compound; symmetry; system; measured; functional; result
Mg2N4TiW; I-4m2, tetragonal; -; -; r2SCAN; "mass per unit volume 7.25 g/cm3; E_hull (compound itself excluded from the hull) 174 meV per atom; cohesive energy 5.55 eV per atom; DOS at E_F 0.28 per eV per atom"
B16HfLu3OsV3; Pm, monoclinic; -; -; HSE06; "mass per unit volume 8.79 g/cm3; E_hull (compound itself excluded from the hull) 28 meV per atom"
Ca2AgNi2V2O8(AsO4); I41/acd; -; -; r2SCAN+U; "mass per unit volume 4.71 g/cm3; E_hull (compound itself excluded from the hull) -8 meV per atom"
AsSb3Zn2; P4_1, tetragonal; -; -; r2SCAN; "mass per unit volume 5.42 g/cm3; E_hull (compound itself excluded from the hull) 20 meV per atom; cohesive energy 2.35 eV per atom"
AlGeTe; R-3m, rhombohedral; -; -; r2SCAN+rVV10; "mass per unit volume 4.47 g/cm3; E_hull (compound itself excluded from the hull) -36 meV per atom; cohesive energy 3.77 eV per atom"
Ba2Mn2TiSi2O9(PO4); P-1; -; -; r2SCAN+U; "mass per unit volume 4.33 g/cm3; E_hull (compound itself excluded from the hull) 30 meV per atom"
rocksalt chromium(I) hydride; -; non-spin-polarized; -; r2SCAN; mass per unit volume 6.67 g/cm3
GaO3Sc; R3m, rhombohedral; -; -; r2SCAN; "mass per unit volume 4.91 g/cm3; E_hull (compound itself excluded from the hull) 35 meV per atom; cohesive energy 6.02 eV per atom"
BiNaSnZn; P2_12_12_1, orthorhombic; -; -; r2SCAN; "mass per unit volume 6.15 g/cm3; E_hull (compound itself excluded from the hull) 44 meV per atom; cohesive energy 2.19 eV per atom"
Ag2AuS4Ta; Pmn2_1, orthorhombic; -; -; r2SCAN+rVV10; "mass per unit volume 6.86 g/cm3; E_hull (compound itself excluded from the hull) 76 meV per atom; cohesive energy 4.30 eV per atom"
AlBe6CuLi; R3m, rhombohedral; -; -; r2SCAN; "mass per unit volume 2.93 g/cm3; E_hull (compound itself excluded from the hull) 23 meV per atom; cohesive energy 3.61 eV per atom; DOS at E_F 0.21 per eV per atom"
molybdic anhydride (MoO3); C2, monoclinic; -; MoO3 (rhombic, Pnma): density = 4.7 g/cm³; r2SCAN+U; "mass per unit volume 4.35 g/cm3; E_hull (compound itself excluded from the hull) 16 meV per atom"
Sr2CaHf2Ta2O12; P1; -; -; r2SCAN; "mass per unit volume 7.32 g/cm3; E_hull (compound itself excluded from the hull) 28 meV per atom; cohesive energy 7.06 eV per atom"
Ti3AlN; Cmcm; -; -; r2SCAN; "mass per unit volume 4.44 g/cm3; E_hull (compound itself excluded from the hull) -26 meV per atom; cohesive energy 5.57 eV per atom; DOS at E_F 0.55 per eV per atom"
actinium oxyfluoride (AcOF); F-43m, cubic; -; AcOF (CaF2 type, Fm-3m): density = 8.28 g/cm³ (X-ray density from lattice constants, X-ray diffraction); r2SCAN; "mass per unit volume 8.25 g/cm3; E_hull (compound itself excluded from the hull) 39 meV per atom; cohesive energy 6.51 eV per atom"
AlAuCuGaTe4; I-4, tetragonal; -; -; r2SCAN; "mass per unit volume 6.29 g/cm3; E_hull (compound itself excluded from the hull) 23 meV per atom; cohesive energy 3.19 eV per atom"